DFT results

Crystal	Space group	System	Theory	Result
alpha-Y2Si2O7	-	uniaxial [001] strain of +1%, laterally clamped	HSE06	calculated smallest valence-to-conduction band gap at the same k-point 6.643 eV
SrSO	Imm2	-	RPA@r2SCAN	ΔH_f -2.0 eV per atom